According to HSE06//r2SCAN+rVV10, the removal of one surface atom as Ge(g) on Ge(100)-p(2×2) + 12.5 S/nm², adsorbed on the bare buckled-dimer surface (1.28 nm² slab cell) (remark: not checked against measurements; a rebuilt layer, which a real surface needn't reach; an upper bound) has an energy of removal at the most favourable site found, using surface ligands where any are needed of 4.75 eV.